{"formula": "CsCl-type CoFe", "xc": "MACE-MPA-0 (machine-learned potential)", "energy relative to the CuPt type structure [meV/atom]": -117.3}
{"formula": "gamma-TiCu", "sg": "P4/nmm, no. 129", "xc": "MACE-MPA-0 (machine-learned potential)", "energy relative to the CuPt type structure [meV/atom]": -225.8}
{"formula": "NiCu", "sg": "P-6m2, no. 187", "xc": "GGA-PBE", "remark": "doubtful: it includes the strain energy of another functional's geometry", "energy relative to the CuPt type structure [meV/atom]": 14.04}
{"formula": "L10 FePd", "sg": "P4/mmm", "xc": "GGA-PBEsol", "remark": "doubtful: it includes the strain energy of another functional's geometry", "energy relative to the CuPt type structure [meV/atom]": -75.75}
{"formula": "HfZr", "sg": "P-6m2", "xc": "WC", "remark": "doubtful: it includes the strain energy of another functional's geometry", "energy relative to the CuPt type structure [meV/atom]": -56.55}
{"formula": "PtAu", "sg": "Pm-3m, no. 221", "xc": "PET-OMAD-S (machine-learned potential)", "energy relative to the CuPt type structure [meV/atom]": 107.1}
{"formula": "TiIn", "sg": "P4/mmm, no. 123", "xc": "MACE-MPA-0 (machine-learned potential)", "energy relative to the CuPt type structure [meV/atom]": -153.7}
{"formula": "AuAg", "sg": "Pm-3m, no. 221", "xc": "PET-OMAD-S (machine-learned potential)", "energy relative to the CuPt type structure [meV/atom]": 44.09}
{"formula": "L10 FeNi", "sg": "P4/mmm", "xc": "EAM (force field)", "energy relative to the CuPt type structure [meV/atom]": -167.2}
{"formula": "TaAl", "sg": "P4/mmm, no. 123", "xc": "PET-OMAD-S (machine-learned potential)", "energy relative to the CuPt type structure [meV/atom]": -140.4}
{"formula": "TaCu", "sg": "Pm-3m, no. 221", "case": "started as P4/mmm", "xc": "GGA-PBEsol", "remark": "doubtful: it includes the strain energy of another functional's geometry", "energy relative to the CuPt type structure [meV/atom]": -85.39}
{"formula": "TiMg", "sg": "Pm-3m", "xc": "r2SCAN+rVV10", "remark": "doubtful: it includes the strain energy of another functional's geometry", "energy relative to the CuPt type structure [meV/atom]": 49.87}